| formula | space group | system | theory | result |
|---|---|---|---|---|
| SrLaRu2Si2 | P4mm | neutral Si vacancy (site 2 of 2), 24-atom cell, from the pure elements | PBEsol | E_form 3.7 eV |
| rhombohedral Ga₂CuPt₄La | R3̄m | zinc-on-gallium substitution, 12.5% Zn doping | r²SCAN+D3(BJ) | average DOS within approximately ±0.4 eV of the Fermi level 0.396 states/eV per atom |
| AlCu₂Co | - | (112̄0)-oriented film, ~8 Å thick | LDA | magnetic moment 0.2 μB/atom |
| monoclinic Ta₄Zr₃C₇ | C2/m | titanium-on-zirconium substitution (site 1 of 2), 1-in-9 replacement | PET-OMAD-S (machine-learned potential) | substitution energy E_sub 0.3 eV |
| monoclinic SnGe₃Se₃Te | Cm | - | r²SCAN | average volume per atom 26 Å³ per atom |
| orthorhombic GaSI | Pmn2₁ | neutral sulfur-site vacancy, vs. pure elements, 36 atoms/cell | r²SCAN+D3(BJ) | E_form 3.2 eV |
| monoclinic AuYSrS₃ | P2₁/m | - | HSE06 | average volume per atom 24 Å³ per atom |
| triclinic CuS₂C₂O₆F₆ | P1̄ | freestanding sheet, thickness 1 layer | r²SCAN+D4 | calculated E_gap 1.0 eV |
| cubic GaAl₃Rh₄Li₈ | P4̄3m | - | WC | average DOS within approximately ±0.4 eV of the Fermi level 0.306 states/eV per atom |
| monoclinic Ga₃In₂P₃S₃ | Pm | neutral gallium-site vacancy (next to 3 P and 1 S), vs. pure elements, 33 atoms/cell | SevenNet-0+D3(BJ) (machine-learned potential) | E_form 2.7 eV |
| Mn2Rh3Ge | P-3m1 | (11-20) surface, 6.4 Å film | PBEsol | magnetic moment 1.4 μB/atom |
| orthorhombic NiMgSi (010) surface | Pnma | t_film = 5.9 Å | HSE06 | work function φ 4.3 eV |
| CaSb3 | C2/m | neutral Sb interstitial, 32-atom cell | r²SCAN | average DOS within approximately ±0.4 eV of the Fermi level 0.263 states/eV per atom |
| AcOH | R-3m | (10-10) surface, 6.0 Å film | BEEF-vdW | EA 2.6 eV |
| In2Ga6AsSb7 | P1 | Sn substituting for In (site 2 of 2), 1 in 6 | PET-MAD-S 1.6 (machine-learned potential) | substitution energy E_sub 0.5 eV |
| Mo₂VCsO₈ | - | (101̄0)-oriented film, ca. 15 Å thick, outermost molybdenum exchanged for tungsten | HSE06 | maximum spin magnetic moment on a single atom 1.519 Bohr magnetons |
| hexagonal MoSnTe₄ | P6̄m2 | neutral hydrogen interstitial, 24-atom simulation cell | HSE12s | average DOS within approximately ±0.4 eV of the Fermi level 0.308 states/eV per atom |
| orthorhombic CoMn₂B₂ | Cmmm | - | MACE-MPA-0 (machine-learned potential) | bulk modulus K 177 GPa |
| orthorhombic SnPb₃Se₃Te | Amm2 | neutral lead-site vacancy (next to 5 Se and 1 Te), 32-atom simulation cell | PBEsol | calculated occupied-unoccupied gap 0.000 eV; calculated largest eigenvalue gap in the neighborhood of the Fermi level 0.263 eV |
| monoclinic SnHfS₄ | P2₁/m | - | r²SCAN+D3(BJ) | CBM effective mass 0.83 mₑ |
| triclinic Zr₄HfN (110) surface | P1̄ | t_film = 3.7 Å | HSE03 | work function φ 3.4 eV |
| tetragonal Ru₃Sc₄Si (110) surface | P4/mmm | t_film = 4.6 Å | HSE06 | average DOS within approximately ±0.2 eV of the Fermi level 0.504 states/eV per atom |
| Ir₆TiMg₅ | - | (001)-oriented film, approx. thickness: 13 Å, orientation: {110} (parent cubic basis), substitution: In for outermost Mg | PBEsol | work function φ 4.4 eV |
| tetragonal Bi₂Sr₂Ba₂S | I4/mmm | - | r²SCAN | calculated E_gap 0.9 eV |